Compound; Symmetry; System; Functional; Computed band gap [eV]
NiCoFe14; Cmmm; under biaxial strain of -1% in the (001) plane; PBE; 0.00